Calculated properties

interstitial H near the Al2O3/GaN(0001) interface, 1.3 Å inside GaN from interface 1, where its (0001) Ga face meets Al2O3, bonds to 1 N in charge state +1 and to 1 Ga in charge state -1 / TASK (remark: one site in one model; a metastable level in HSE06; the H stays a proton, with its electrons on the stack's own atoms; its depth differs with its charge; the same calculation in HSE06 missed its lab check) / 0/-1 trap level above the GaN valence band edge 1.58 eV
interstitial H at the interfaces of SiO2 on both polar surfaces of GaN, inside the a-SiO2 film, 0.1 Å from its boundary with nitrogen-face GaN(000-1) (interface no. 2), bonding partners 1 N at net charge +1, 1 Si at net charge -1 / HISS (remark: one site in one model; one charge is only metastable; the H stays a proton, with its electrons on the stack's own atoms; the same calculation in HSE06 missed its lab check) / +1/0 trap level above the GaN valence band edge 4.44 eV